DFT results

(100)-oriented Rh5Ta4 surface (space group #139), 16.8 Å film by DFT-PBEsol -> work function φ 4.4 eV
Pt5Ag6 (space group C2/m), (100) surface, 9.1 Å film by DFT-r2SCAN -> work function φ 5.2 eV
(010)-oriented AlCu2Co surface (space group #12), 4.0 Å film by DFT-r2SCAN -> work function φ 4.3 eV
(101)-oriented Mg4CaBa5 surface (space group #123), 4.2 Å film by DFT-PBEsol -> work function φ 2.7 eV
(100)-oriented RhLaBa2 surface (space group #129), 12.3 Å film by DFT-r2SCAN -> work function φ 2.3 eV
(10-11)-oriented Sn8AgAu6 surface (space group #148), 13.1 Å film by HISS -> work function φ 4.5 eV
(111)-oriented Ni2As surface (space group #225), 9.3 Å film by DFT-PBEsol -> work function φ 4.8 eV
(110)-oriented Zn2AuTi surface (space group #225), 4.4 Å film by DFT-PBEsol -> work function φ 4.3 eV
(001)-oriented Sn2Lu surface (space group #63), 4.3 Å film by BEEF-vdW -> work function φ 3.9 eV
(11-20)-oriented CuErGe surface (space group #186), 4.2 Å film by DFT-PBEsol -> work function φ 3.5 eV
(101)-oriented BiSr2F2 surface (space group #139), 11.6 Å film by DFT-PBEsol -> work function φ 2.0 eV
(101)-oriented ZnRuSc4 surface (space group #123), 12.4 Å film by OFR2 -> work function φ 3.0 eV
(10-10)-oriented Al3MnY3Si2 surface (space group #189), 11.8 Å film by DFT-PBEsol (remark: not the ground state) -> work function φ 3.1 eV
(010)-oriented Ga4Sr3 surface (space group #71), 7.1 Å film by DFT-PBEsol -> work function φ 3.2 eV
(110)-oriented Hf5CN4 surface (space group #12), 6.0 Å film by DFT-HSE06 -> work function φ 3.4 eV
(100)-oriented Sn2Rh2Sr surface (space group #129), 6.8 Å film by DFT-r2SCAN -> work function φ 3.8 eV
(010)-oriented SnAu3La3Mg2 surface (space group #38), 19.6 Å film by vdW-DF-cx -> work function φ 2.4 eV
(111)-oriented RhIr3 surface (space group #221), 13.2 Å film by DFT-r2SCAN -> work function φ 5.4 eV
(100)-oriented Nb2MgS4 surface (space group #58), 11.5 Å film by DFT-r2SCAN -> work function φ 4.6 eV
(11-20)-oriented FeNi3 surface (space group #166), 3.7 Å film by HSE12s (remark: doubtful: the run may have ended in a false, metastable or unconverged electronic or spin state) -> work function φ 4.0 eV
Pd2ThGe2, slab model of the (100) surface, about 8 Å thick, with Si for the outermost Ge by DFT-PBEsol -> work function φ 4.2 eV
SrMnGe (space group P4/nmm), (100) surface, 4.0 Å film by DFT-r2SCAN (remark: doubtful) -> work function φ 3.4 eV
(101)-oriented AuPtTi surface (space group #129), 9.3 Å film by DFT-HSE06 -> work function φ 4.9 eV
(110)-oriented V2Ti2HfN5 surface (space group #139), 6.3 Å film by DFT-r2SCAN -> work function φ 2.9 eV
Ru2CuO6 (space group P42/mnm), (100) surface, 9.0 Å film by DFT-PBEsol -> work function φ 6.2 eV
(11-20)-oriented Y4SeS2 surface (space group #166), 5.8 Å film by DFT-HSE06 -> work function φ 2.7 eV
SrCa3Cu4 (space group P3m1), (11-20) surface, 10.4 Å film by HISS -> work function φ 2.9 eV
(001)-oriented BiAlS2 surface (space group #13), 11.8 Å film by TASK (remark: doubtful) -> work function φ 4.3 eV
ZnMgSr2, slab model of the (110) surface, about 8 Å thick by DFT-PBEsol -> work function φ 2.9 eV
(110)-oriented AlNiGe surface (space group #216), 7.9 Å film by DFT-r2SCAN -> work function φ 4.8 eV
Cu2Ag, slab model of the (11-20) surface, about 8 Å thick ({211} on the underlying cubic axes), with Rh for the outermost Ag by DFT-HSE06 -> work function φ 4.6 eV
Ag4Mg2Sr, slab model of the (100) surface, about 11 Å thick (on the ordered crystal's own axes), with Zn for the outermost Ag by DFT-PBEsol -> work function φ 4.0 eV